Simulation summary

Within PBEsol, the (11-20) surface of Pb5STe4 in R-3m (6.7 Å film) is found to have a calculated band gap of 0.00 eV.